[PET-OMAD-S (machine-learned potential)] ZnZrPd2 (P63/mmc): E_f = -0.7 eV atom⁻¹
[r2SCAN] Pb6SiGeO2 (P4/mmm, No. 123): E_f = -0.1 eV atom⁻¹
[LDA] PtSi2 (C2/m, No. 12) (remark: doubtful: it includes the strain energy of another functional's geometry): E_f = -0.4 eV atom⁻¹
[PBEsol] Cs2MnBr4 (I4/mmm, No. 139) (remark: not the ground state): E_f = -1.5 eV atom⁻¹
[r2SCAN] RbCoO6I (P312, No. 149): E_f = -0.9 eV atom⁻¹
[HSE06] Ti3NbCu2 (P4/mmm, No. 123) (remark: doubtful: it includes the strain energy of another functional's geometry): E_f = 0.1 eV atom⁻¹
[PBEsol] MgY2S3 (P-3m1): E_f = -1.9 eV atom⁻¹
[RPA@PBEsol] Mn2NiSn (P4/mmm, No. 123) (remark: doubtful: it includes the strain energy of another functional's geometry): E_f = -0.1 eV atom⁻¹